MgAg5Ga6 (C2/m) was studied in r2SCAN, where its mean net atomic charge of Mg from Bader analysis equals 1.57 e, its mean net atomic charge of Ag from Bader analysis equals -0.27 e and its mean net atomic charge of Ga from Bader analysis equals -0.03 e. Within r2SCAN, the yttrium bismuth fluoride Y2BiF11 (Ibam, no. 72) is found to have a mean net atomic charge of Y from Bader analysis of 2.44 e, a mean net atomic charge of Bi from Bader analysis of 3.08 e and a mean net atomic charge of F from Bader analysis of -0.72 e. Sc5CoIr4 intermetallic (P4/mmm, no. 123) was studied in r2SCAN, where its mean net atomic charge of Sc from Bader analysis equals 1.59 e, its mean net atomic charge of Co from Bader analysis equals -1.26 e and its mean net atomic charge of Ir from Bader analysis equals -1.68 e. Within r2SCAN, Sr6Ag2Al (Fmmm) is found to have a mean net atomic charge of Sr from Bader analysis of 0.99 e, a mean net atomic charge of Ag from Bader analysis of -1.92 e and a mean net atomic charge of Al from Bader analysis of -2.09 e. Mg2NiPt intermetallic (I4/mmm, no. 139) was studied in r2SCAN, where its mean net atomic charge of Mg from Bader analysis equals 1.59 e, its mean net atomic charge of Ni from Bader analysis equals -0.82 e and its mean net atomic charge of Pt from Bader analysis equals -2.37 e. the calcium iron nickel arsenide CaFeNiAs2 (I-4m2, no. 119) was studied in r2SCAN, where its mean net atomic charge of Ca from Bader analysis equals 1.44 e, its mean net atomic charge of Fe from Bader analysis equals 0.44 e, its mean net atomic charge of Ni from Bader analysis equals -0.07 e and its mean net atomic charge of As from Bader analysis equals -0.91 e. Within r2SCAN, Ag3Zn4Al4 (P-1) is found to have a mean net atomic charge of Ag from Bader analysis of -0.74 e, a mean net atomic charge of Zn from Bader analysis of -0.16 e and a mean net atomic charge of Al from Bader analysis of 0.71 e. Y3Rh3In2Sn intermetallic (Amm2, no. 38) was studied in r2SCAN, where its mean net atomic charge of Y from Bader analysis equals 1.67 e, its mean net atomic charge of Rh from Bader analysis equals -1.52 e, its mean net atomic charge of In from Bader analysis equals -0.12 e and its mean net atomic charge of Sn from Bader analysis equals -0.19 e.